crystal; case; method; energy of zero-point vibrations [eV]
gaseous Mg(iPr-amd)⁻; singlet, anion of: (N,N'-diisopropylacetamidinato)magnesium; ωB97X-D3(BJ); 6.633
gaseous Si(NMe2)(OMe)3⁺; doublet, cation of: (dimethylamino)trimethoxysilane; ωB97X-D3(BJ); 5.757